First-principles data

compound & symmetry & case & method & result \\
\hline
NiAl & Pm$\bar{3}$m, #221 & Zn randomly substituted for Al, 25.0 per 100 lattice sites, or 50% of the Al sites & PBEsol & typical nearest-neighbour Al–Al separation 2.86 angstrom; typical interatomic distance from aluminum to the closest zinc atom 2.84 angstrom; typical interatomic distance from aluminum to the closest nickel atom 2.45 angstrom; typical nearest-neighbour Zn–Zn separation 2.83 angstrom; typical interatomic distance from zinc to the closest nickel atom 2.47 angstrom; typical nearest-neighbour Ni–Ni separation 2.82 angstrom \\
Nb$_{3}$Al & Pm$\bar{3}$n, #223 & anti-site disordering, long-range order parameter 0.00, where 1 is ordered and 0 random & PBEsol & typical nearest-neighbour Al–Al separation 2.76 angstrom; typical interatomic distance from aluminum to the closest niobium atom 2.65 angstrom; typical nearest-neighbour Nb–Nb separation 2.59 angstrom \\
Ni$_{5}$Al$_{3}$ & Cmmm, #65 & Ni randomly substituted for Al, 6.2 per 100 lattice sites, or 17% of the Al sites, begun with parallel moments & PBEsol & typical nearest-neighbour Al–Al separation 2.73 angstrom; typical interatomic distance from aluminum to the closest nickel atom 2.40 angstrom; typical nearest-neighbour Ni–Ni separation 2.45 angstrom \\